First-principles data

Ti₂NbCo, thin (110)-oriented layer, roughly 8 angstroms thick, using the ordered phase's crystallographic axes, outermost cobalt atoms replaced by iridium / r2SCAN / average DOS within approximately ±0.2 eV of the Fermi level 1.007 states/eV per atom
Cr₂Co (I4/mmm) / optB88-vdW / average DOS within approximately ±0.2 eV of the Fermi level 0.743 states/eV per atom / Fermi-surface average of v_F 3.506 10⁵ m/s
PtPd3Se8 (C2/m), sheet, 2 layers / mBEEF / average DOS within approximately ±0.2 eV of the Fermi level 0.267 states/eV per atom
FeIr2Rh (I4/mmm) / r²SCAN+rVV10 / average DOS within approximately ±0.2 eV of the Fermi level 0.734 states/eV per atom / Fermi-surface average of v_F 4.443 10⁵ m/s / spin polarization near E_F -11.24 % / maximum local spin moment 3.196 μB
CaZnIn₄, thin (110)-oriented layer, roughly 13 angstroms thick, using the ordered phase's crystallographic axes, outermost calcium atoms replaced by lithium / PBEsol / average DOS within approximately ±0.2 eV of the Fermi level 0.384 states/eV per atom
PtCuGa4 (P4/mmm) / HISS+SOC / average DOS within approximately ±0.2 eV of the Fermi level 0.266 states/eV per atom
NbFeS₅ (P2₁/m), 2D form, 1 monolayer / HSE06 (remark: doubtful: the cells may be in different spin or electronic states, so their differences needn't come from the stated change) / average DOS within approximately ±0.2 eV of the Fermi level 0.111 states/eV per atom / spin polarization near E_F 25.01 % / maximum local spin moment 2.357 μB
(010) TaNbW₆ surface (Imm2), 11.2 Å thick layer / PBEsol / average DOS within approximately ±0.2 eV of the Fermi level 0.609 states/eV per atom
AgCuNiSn (Ama2), (010) surface, 8.9 Å film / SG4 (remark: doubtful) / average DOS within approximately ±0.2 eV of the Fermi level 0.523 states/eV per atom
(10-10) Y₄PdZn₂Al surface (R-3m), 7.2 Å thick layer / LDA / average DOS within approximately ±0.2 eV of the Fermi level 0.954 states/eV per atom
RhNiP (P-62m) / r2SCAN / average DOS within approximately ±0.2 eV of the Fermi level 0.431 states/eV per atom
Pd₂Si (palladium silicide) (Fm-3m), (311)-oriented surface, 11.9 Å thick layer / r²SCAN+SOC / average DOS within approximately ±0.2 eV of the Fermi level 0.387 states/eV per atom